Simulation summary

1. amorphous SiO₂ with 4.1 OH per 100 Å² of surface, reaction O-H* + Mo(NtBu)2(NMe2)2 → O-Mo(NtBu)2(NMe2)* + HNMe2 (Mo(NtBu)2(NMe2)2 = bis(tert-butylimido)bis(dimethylamido)molybdenum) at a full inhibitor layer of butylphosphonic acid (bound by BuPO3H2 + OH* → PC4H10O3* + H2O; 3.4 per nm²), less one molecule per cell,, in-plane cell area 1.45 nm², pressure of the gas 10 Pa: transition-state theory on r²SCAN+rVV10 (remark: not checked against measurements; a lower path may exist; one patch of a glass that a learned potential made; the slab has a lower form; with estimated vibrations) log10 of the prefactor of the reaction from the adsorbed state in s⁻¹ at 250 °C 7.8, log10(k/s⁻¹) from the adsorbed state at 250 °C -0.4
2. clean (0001) facet of Ru, reaction Hf(NMe2)4 → Hf(NMe2)3* + NMe2* (Hf(NMe2)4 = tetrakis(dimethylamido)hafnium) at a full inhibitor layer of butanethiol (bound by BuSH → C4H9S* + ½ H2; 5.7 per nm²), less one molecule per cell,, in-plane cell area 1.57 nm², pressure of the gas 10 Pa: transition-state theory on r²SCAN+rVV10 (remark: not checked against measurements; from a constrained structure, not a true saddle; with estimated vibrations) log10 of the prefactor of the reaction from the adsorbed state in s⁻¹ at 250 °C 8.6, log10(k/s⁻¹) from the adsorbed state at 250 °C -39.5